Simulation summary

| Compound | Symmetry | Case | Functional | Remark | Mean electron mass [electron masses] | experiment |
|---|---|---|---|---|---|---|
| aluminium(II) oxide (AlO) | Imm2 | - | mBJ | doubtful | 0.82 | - |
| PbB2Se4 | I422 | - | AM05 | - | 0.31 | - |
| ordered W0.5Mo0.5S1.5Se0.5 | - | 2D form, -2% uniaxial strain in its plane, at right angles to a shortest lattice vector | GFN1-xTB (tight binding) | - | 0.56 | - |
| Ga2S2Te | I41md | - | TASK | doubtful: the cell may not be fully relaxed | 0.51 | - |
| ordered Mg0.25Cd0.75Se0.25Te0.75 | R3m | - | LDA | - | 0.08 | - |
| In2Al2BP5 | Cm | - | r²SCAN | - | 0.42 | - |
| tetragonal calcium titanium trioxide | - | +0.75% uniaxial strain along [110] | r²SCAN | doubtful | 0.83 | - |
| Cu3PS4 | I-42m | - | r²SCAN | - | 0.59 | - |
| Hf2RuPdP2 | P-4m2 | - | HSE06 | doubtful | 0.29 | - |
| MgAlInSnO6 | R3 | - | GGA-PBEsol | - | 0.26 | - |
| Ag2MgCl2Br2 | Cmmm | - | vdW-DF2 | - | 0.29 | - |
| Cu3TeS3F | R3m | - | GGA-PBEsol | - | 0.46 | - |
| C8H6S2 | P21/c | +0.75% uniaxial strain along [001] | PBEsol+D3(BJ) | - | 2.93 | - |
| Na2CdBr4 | Cmmm | -1.5% uniaxial strain along [001] | r²SCAN | - | 0.39 | - |
| C12H8AuN5O3 | C2 | +1.5% biaxial strain in the (001) plane, other dimensions held | r2SCAN+D4+SOC | doubtful | 3.44 | - |
| SnCl3Br | Pmn21 | at 0.5 GPa | LDA | - | 0.77 | - |
| R-diniobium pentoxide | C2/m | - | r²SCAN | - | 0.65 | Nb2O5 (α): electron mass 4 m_e (oxygen-deficient, n-type, Seebeck effect) |
| Ba4Hf3SnO12 | P4/mmm | - | r²SCAN | - | 0.59 | - |
| 1T-HfS2 | P-3m1 | -2% uniaxial strain along [0001] | r2SCAN+D3(BJ) | - | 0.63 | - |
| InGaZnO4 | R3m | +4.5% shear strain between [11-20] and [1-100] | r²SCAN | - | 0.22 | unstrained InGaZnO4 (amorphous): electron mass 0.34 m_e |
| Ga2F3 | C2/m | at 8 GPa | r²SCAN | - | 0.54 | - |
| V2Bi5O12 | C2/m | spins ferromagnetic | WC | - | 2.44 | - |
| BaCaNH | P63mc | - | HSE06 | - | 2.45 | - |
| HfZrGeO6 | P3m1 | - | GGA-PBEsol | - | 1.05 | - |
| TlMnF3 | Pm-3m | - | LDA+U | - | 0.45 | - |
| Mg2TaN3 | C2/c | +1.5% uniaxial strain along [010], other dimensions held | r²SCAN | - | 0.62 | - |
| K2HfClBr5 | I4mm | - | TASK | doubtful | 1.74 | - |
| C3NH5Br | - | 2D form | r²SCAN | doubtful: two programs disagree under PBEsol | 8.50 | - |
| Sr2AuAsO6 | C2/m | +1.5% biaxial strain in the (010) plane, other dimensions held | r²SCAN | - | 3.64 | - |
| NaAg2AlF6 | Fm-3m | at 1.5 GPa | HSE06 | - | 0.51 | - |
| RuCu2O2F4 | C2/m | - | LDA+U | - | 1.33 | - |
| barium hexafluorostannate (BaSnF6) | Fm-3m | +0.8% biaxial strain in the (111) plane | GGA-PBEsol | - | 0.73 | - |